Calculated properties

ZrTiRh2 (Cmcm) | r²SCAN | elastic constant C44: 101 GPa | elastic constant C55: 75.3 GPa | elastic constant C66: 44.2 GPa
NbAgCs2S4 (Fddd) | r2SCAN+SOC | spin splitting of the valence band: 0.00 meV | valence-band spin-splitting constant: 0.00 eV Å | conduction band spin-splitting energy: 0.00 meV | spin-splitting parameter α of the conduction band: 0.00 eV Å
FeNd2LiO6 (R-3) | r2SCAN+U | me*: 3.00 m₀
SrYB2O6 (R-3) | r²SCAN | volume: 13.3 Å³ per atom
Y3CSb (Cmcm) | r²SCAN | B0: 80 GPa
AgPdNi2Sc4 (R-3m) | r²SCAN | D(EF): 0.64 per eV per atom
Ti3Mn2Rh (P4/mmm) | r²SCAN | mean Bader charge on titanium atoms: 1.25 e | mean Bader charge on manganese atoms: -1.14 e | mean Bader charge on rhodium atoms: -1.46 e
ZnAu3Ba8 (R-3m) | r2SCAN+rVV10 | net spin magnetisation including spin-orbit coupling: 0.77 μB per formula unit
Ir2Sr3O9 (R-3c) | r²SCAN | magnetization M: 0.00 μ_B/atom
FeCl3 (P312) | r2SCAN+U+rVV10 shifted to the HSE06 gap | photon energy at which the direct absorption coefficient reaches 1 μm⁻¹: 2.97 eV | calculated E_onset − Eg: 0.12 eV | photon energy at which the direct absorption coefficient reaches 10 μm⁻¹: 3.11 eV | absorption coefficient at 589 nm from direct transitions: 0.00 per μm | photovoltaic efficiency limit of a 0.5 μm film from direct optical transitions: 4.8 %
CuRuLa2 (P2_1/m) | r²SCAN | average Bader volume per La atom: 24.3 Å³ | average Bader volume per Ru atom: 26.5 Å³ | average Bader volume per Cu atom: 21.6 Å³
CoLi2Cs2O4 (P-1) | r2SCAN+U | shortest Co–O distance: 1.76 Å | shortest Li–O distance: 1.91 Å | shortest Cs–O distance: 2.90 Å
Al5Ga12Zn2 (C2/m) | r²SCAN | resistivity × MFP, worst axis: 11.0 ×10⁻¹⁶ Ω m²
FeNiLa2O6 (C2/m) | r2SCAN+U | resistivity × MFP, worst axis: 45.0 ×10⁻¹⁶ Ω m² | transport spin polarization: 100 %
Ag3N3O6SC (P-1) | r²SCAN | distance to the convex hull: 654 meV per atom | cohesive energy per atom: 3.77 eV atom⁻¹ | crystal density: 4.33 g/cc; vs observed: density = 4.4 g/cm³ (single crystal, X-ray density, X-ray diffraction)
CrEuGeO5 (Pbam) | r2SCAN+U shifted to the HSE06 gap | n∞: 2.35 | high-frequency relative permittivity: 5.53 | long-wavelength Δn: 0.473 | optical birefringence at 589 nm: 1.926 | photon energy at which the direct absorption coefficient reaches 1 μm⁻¹: 1.81 eV | calculated E_onset − Eg: 0.01 eV